{"formula": "Ba₂P₇I", "sg": "P2₁/m", "xc": "r2SCAN+rVV10", "elastic stiffness C44 [GPa]": 16.1, "elastic stiffness C55 [GPa]": 25.5, "elastic stiffness C66 [GPa]": 15.5, "elastic stiffness C15 [GPa]": -1.8, "elastic stiffness C25 [GPa]": -4.6, "elastic stiffness C35 [GPa]": -0.5}
{"formula": "CuPt-ordered In₀.₅Ga₀.₅Sb", "xc": "r2SCAN+rVV10", "average volume per atom [A^3/atom]": 31.6}